Q: What does HISS give for V_Si near the interface of HfO2 over SiO2 on Si(110) (at a depth of 2.8 Å in the Si from interface 1, between its upper (110) surface and SiO2, site bound to 4 Si) (remark: one site in one model; one charge is only metastable; includes a wider rearrangement of the stack; the same calculation in HSE06 missed its lab check)?
A: The (+1/0) charge transition level above the Si VBM is -0.10 eV.